First-principles data

Calculations on K3Ba (space group Fm-3m, #225) with r2SCAN+D4 yield an electronic DOS in a window of about ±0.4 eV centered on the Fermi energy of 1.123 states/eV per atom.